HSE06 hybrid DFT run on HfNbAg in P4/nmm (remark: doubtful: it includes the strain energy of another functional's geometry) finished: formation energy from the elements = -0.06 eV/atom
MGGAC run on MgGeP2 in I-42d, Mn substituting for Mg, 1 in 8 finished: net magnetic moment of the simulation cell (spin only) = 4.983 μ_B, highest spin moment of any atom = 4.339 μ_B
GGA-PBEsol run on InGaAl2O6 in R-3, Sn substituting for In, 1 in 4 finished: energy of substitution = 1.54 eV
r2SCAN meta-GGA run on TiFeCoIn in F-43m finished: lattice parameter along the a axis = 6.011 Å, mass density = 8.487 g/cm3, mean NN distance = 2.603 Å, average distance from Co to its 8 nearest neighbors = 2.603 Å
r²SCAN+rVV10 run on ScCoTiSi₂ in C2/m finished: near-Fermi-level density of states (DOS, window half-width ≈ 0.2 eV) = 0.517 states/eV per atom
GGA-PBEsol run on Mg4Au2Zn in R-3m, Sn substituting for Zn, 1 in 7 (remark: doubtful) finished: energy of substitution = 0.37 eV
GGA-PBEsol run on Sr₃Zn₃Ga in P1̄, (010) surface, 11.1 Å slab finished: near-Fermi-level density of states (DOS, window half-width ≈ 0.2 eV) = 0.715 states/eV per atom
r2SCAN meta-GGA run on TiWMoAl₉ in Fmm2, neutral V_Al center (next to 8 Al, 2 Mo and 2 W), vs. pure elements, 36 atoms/cell finished: ΔE_f = 1.12 eV
GGA-PBEsol run on chromium diarsenide in Pnn2, neutral V_As center, simulation box of 36 atoms (remark: doubtful: the moment doesn't fit the electron count, so bands are partly filled on this k-mesh) finished: calculated occupied-unoccupied gap = 0.000 eV
MACE-MPA-0+D3(BJ) (machine-learned potential) run on InGa7Te2Se6 in P3m1, neutral H interstitial, 48-atom cell, from the pure elements finished: ΔE_f = 0.81 eV
HSE03+SOC run on TaTe2 in R3m, sheet, 1 layer finished: vacuum work function = 4.96 eV
r2SCAN meta-GGA run on Be₄SbAsN₆ in Cm finished: shear sound speed (polycrystalline) = 5.382 km/s, Θ_D (elastic) = 845.1 K